| crystal | symmetry | case | method | remark | result |
|---|---|---|---|---|---|
| tetragonal Ga2 S4 Sb1 | I4/m, #87 | +2.4% biaxial strain parallel to (001), zero out-of-plane strain | r2SCAN | - | strain energy per atom 3.580 meV/atom; ⟨σ∥⟩ (tension positive) 0.847 GPa |
| Cd3GeI8 | R-3m | +1% biaxial strain in the (0001) plane | LDA | - | strain energy per atom 1.057 meV/atom; ⟨σ∥⟩ (tension positive) 0.507 GPa |
| NiAs-type aluminum arsenide | P63/mmc, #194 | biaxial ε∥ = -1.2%, (0001) plane | GFN1-xTB (tight binding) | doubtful: it relaxed to a cell whose proportions differ from the given one's by over 8% | strain energy per atom 2.521 meV/atom; ⟨σ∥⟩ (tension positive) -1.833 GPa |
| monoclinic ordered In0.5Al0.5Cl3 | C2, #5 | biaxial ε∥ = +0.5%, (001) plane | rVV10 | - | strain energy per atom 0.269 meV/atom; ⟨σ∥⟩ (tension positive) 0.347 GPa |
| monoclinic silica | Cc, #9 | +1.6% biaxial strain parallel to (010), zero out-of-plane strain | MACE-MPA-0 (machine-learned potential) | - | strain energy per atom 2.239 meV/atom; ⟨σ∥⟩ (tension positive) 1.424 GPa |
| cubic strontium aluminum niobate | Fm-3m, #225 | under uniaxial strain of +1.5% in the [111] direction | r2SCAN+D3(BJ)+SOC | - | strain energy per atom 2.536 meV/atom; tension-positive uniaxial stress 4.627 GPa |
| tetragonal Hg1 Mg1 Se4 Zn2 | P-4m2, #115 | -4.5% biaxial strain parallel to (001), zero out-of-plane strain | r2SCAN | - | strain energy per atom 42.82 meV/atom; ⟨σ∥⟩ (tension positive) -6.672 GPa |
| monoclinic Co1 Nb10 Rh1 | C2/m, #12 | biaxial ε∥ = -3%, (100) plane | PET-OMat-S (machine-learned potential) | - | strain energy per atom 24.09 meV/atom; ⟨σ∥⟩ (tension positive) -7.821 GPa |
| tetragonal Ag5 Hf1 | P4/mmm, #123 | biaxial ε∥ = +1%, (001) plane | MACE-MPA-0 (machine-learned potential) | - | strain energy per atom 0.171 meV/atom; ⟨σ∥⟩ (tension positive) 0.128 GPa |
| trigonal As1 B4 N3 | P3m1, #156 | biaxial ε∥ = -1.2%, (0001) plane | PET-MAD-S 1.6 (machine-learned potential) | - | strain energy per atom 2.712 meV/atom; ⟨σ∥⟩ (tension positive) -4.741 GPa |
| rhombohedral zinc silicon nitride | R3m, #160 | biaxial ε∥ = -1.5%, (10-10) plane | BLYP+D3(BJ) | - | strain energy per atom 5.487 meV/atom; ⟨σ∥⟩ (tension positive) -5.655 GPa |
| monoclinic S2 Sc3 Se2 | C2/m, #12 | biaxial ε∥ = +3%, (001) plane | MACE-MPA-0 (machine-learned potential) | - | strain energy per atom 15.25 meV/atom; ⟨σ∥⟩ (tension positive) 3.560 GPa |
| cubic Gd3 O1 Sc1 | Pm-3m, #221 | biaxial ε∥ = -1.2%, (001) plane | MACE-MPA-0 (machine-learned potential) | not the ground state | strain energy per atom 2.533 meV/atom; ⟨σ∥⟩ (tension positive) -1.465 GPa |
| monoclinic Cu4 Ge1 Hg2 S8 Si1 | Pm, #6 | under uniaxial strain of +1% in the [100] direction | r2SCAN | - | strain energy per atom 0.731 meV/atom; tension-positive uniaxial stress 1.202 GPa |
| orthorhombic Cd1 O3 Sr2 | Imm2, #44 | biaxial ε∥ = +2.4%, (001) plane | PBEsol | - | strain energy per atom 10.11 meV/atom; ⟨σ∥⟩ (tension positive) 4.216 GPa |
| trigonal C1 N2 O2 Y2 | P-3m1, #164 | +4.5% shear, axes [11-20] and [1-100] | r2SCAN | - | strain energy per atom 4.335 meV/atom; shear stress 2.207 GPa |